Computed values

## the reaction Al(CH3CH(CH2)CH3)2F* → Al(CH3CH(CH2)CH3)F* + CH3CH(CH2)CH3* on Al-terminated Al3Ti(110)
r2SCAN+rVV10//rev-vdW-DF2 results
remark: the same calculation in rev-vdW-DF2 missed its lab check
Ea from the adsorbed reactant: 0.24 eV
ETS relative to the gas-phase reactant: -1.55 eV